Simulation summary

rev-vdW-DF2//r2SCAN+rVV10 predicts that the removal of one surface atom as SiCl(g) on clean 4H-SiC(112̄0) after uptake of 3.7 HCl/nm² (simulation cell with a 1.07 nm² cross-section parallel to the surface) (remark: not checked against measurements; an upper bound) has a ΔE_removal at the most favorable site found, with any ligands drawn from the surface of 8.62 eV.
rev-vdW-DF2//r2SCAN+rVV10 gives the removal of one surface atom as NF3(g) on ZrN(100), bare before modification, with each of 9.5 N per nm² replaced by 3 F (simulation cell with a 0.84 nm² cross-section parallel to the surface) (remark: not checked against measurements; a rebuilt layer, which a real surface needn't reach; an upper bound; its electronic state is in doubt) a ΔE_removal at the most favorable site found, with any ligands drawn from the surface of 17.11 eV.
RPBE//r2SCAN+rVV10 gives the removal of one surface atom as SiCl2(g) on Si(110) terminated with 1 ML H (one per top Si atom) and loaded with 3.2 HCl/nm² (simulation cell with a 1.25 nm² cross-section parallel to the surface) (remark: not checked against measurements; a rebuilt layer, which a real surface needn't reach; an upper bound) a ΔE_removal at the most favorable site found, with any ligands drawn from the surface of 1.16 eV.
RPBE//r2SCAN+rVV10 predicts that the removal of one surface atom as GeHCl2(g) on Ge(110) terminated with 1 ML H (one per top Ge atom) and loaded with 2.9 HCl/nm² (simulation cell with a 1.36 nm² cross-section parallel to the surface) (remark: not checked against measurements; a rebuilt layer, which a real surface needn't reach; an upper bound) has a ΔE_removal at the most favorable site found, with any ligands drawn from the surface of 1.90 eV.
r2SCAN+rVV10 predicts that the removal of one surface atom as SrF2(g) on HF-covered tetragonal SrTiO₃(001), TiO₂-terminated, at 5.0 HF per nm², starting from the bare surface (simulation cell with a 1.21 nm² cross-section parallel to the surface) (remark: not checked against measurements; a rebuilt layer, which a real surface needn't reach; an upper bound) has a ΔE_removal at the most favorable site found, with any ligands drawn from the surface of 5.80 eV.